r2SCAN+rVV10 gives orthorhombic SnPb₂F₆ (space group Cmcm) a formation energy per atom of -2.51 eV atom⁻¹.
r2SCAN+rVV10 predicts that monoclinic HgCaOBr₂ (space group P2₁/c) has a density ρ of 5.75 g/cm^3 and an energy of cohesion of 3.39 eV atom⁻¹.
r²SCAN gives cubic OsRuSi₂ (space group Fm3̄m) a r2SCAN square-wire resistivity ρ (w = 8 nm, T = 300 K) of 19.4 μΩ·cm.
r²SCAN predicts that tetragonal Ba₂Na₂Po₂O (space group I4/mmm) has a density ρ of 5.64 g/cm^3, a ΔE vs. competing phases of 31 meV/atom and an energy of cohesion of 3.66 eV atom⁻¹.